Simulation summary

formula & space group & system & theory & remark & result \\
\hline
perovskite YGaO3 & Pnma & (100) surface, 5.5 Å film & HSE & - & mean distance to the nearest neighbour 1.957 Å; distance between the film's outermost nuclei 4.581 Å; shortest distance between two atoms 1.869 Å \\
Mg$_3$Zn$_3$Se$_4$O$_2$ & R32, #155 & - & PBEsol+D3 & - & volume 19.3 Å³/atom \\
In4Se3S & R3m & Sn substituting for In (site 1 of 4), 1 in 16 & rVV10 & doubtful: the moment doesn't fit the electron count, so bands are partly filled on this k-mesh & net spin moment of the cell 0.558 μB; largest spin moment on one atom 0.066 μB \\
YVN2 & P63/mmc & - & GGA-PBEsol & - & bulk modulus 234 GPa \\
(001) LiPoO$_2$Br surface & P2$_1$/m, #11 & 14.3 Å thick & HISS & - & theoretical smallest direct gap 3.292 eV \\
La6Al2NO & Fm-3m & Fe substituting for Al, 1 in 8 & GGA-PBEsol & - & density of states within about 0.4 eV of the Fermi level 0.734 states/eV per atom; spin polarisation near the Fermi level -10.78 %; largest spin moment on one atom 3.060 μB \\
Na$_3$CrSiCO$_7$ & P2$_1$/m, #11 & - & GGA-PBEsol & - & bulk modulus 78 GPa \\
(11$\bar{2}$0) HCoOCl surface & P6$_3$mc, #186 & 4.9 Å thick & r²SCAN & - & electron affinity 5.29 eV \\
MgZn3O4 & I4/mmm & (100) surface, 10.6 Å film & PBEsol+D3(BJ) & doubtful: it includes the strain energy of another functional's geometry & surface energy 1.28 J/m2 \\
1T-silicon ditelluride & - & bismuth-for-tellurium substitution, substitution level 1/36 & PET-OMat-S (machine-learned potential) & doubtful: it includes the strain energy of another functional's geometry & substitution energy 0.69 eV \\
InAlO$_3$ & R3c, #161 & germanium-for-aluminum substitution, substitution level 1/8 & HSE & - & theoretical widest gap near the Fermi level 3.706 eV; theoretical gap between filled and empty levels 0.000 eV \\
(110) Pt$_3$Au surface & Pmmm, #47 & 4.6 Å thick & AM05 & doubtful & density of states within about 0.2 eV of the Fermi level 1.704 states/eV per atom \\